DFT results

The (6,2) DSSF on (0001) in silicon carbide (space group P6_3mc, No. 186) (4H polytype, Zhdanov stacking sequence running towards the silicon face, 3% compression perpendicular to the plane, constant-stress conditions with the mechanical work included) was studied in LDA on r2SCAN geometries (remark: not checked against measurements), where its planar fault energy equals -0.9 mJ/m².
The intrinsic stacking fault (ISF) on (111) in gallium phosphide (space group F-43m, No. 216) (2% in-plane biaxial compression) was studied in PBEsol on r2SCAN geometries (remark: not checked against measurements), where its planar fault energy equals 22.2 mJ/m².